DFT results

β-Al1.5In0.5O3/β-AlIn0.5Ga0.5O3 on β-AlIn0.5Ga0.5O3(010) / a dielectric-dependent hybrid+SOC / electron barrier from the first layer into the second -0.728 eV / theoretical first layer's gap 6.02 eV / theoretical second layer's gap 5.14 eV